Hartree-Fock predicts that Ga4Sb2SnTe (space group Fmm2) (biaxial ε∥ = +1.6%, (001) plane) has a V/N of 31.6 Å^3/atom.
PET-MAD-S 1.6+D3(BJ) (machine-learned potential) predicts that C7H3F2P (space group P2_1/m) has a V/N of 13.1 Å^3/atom.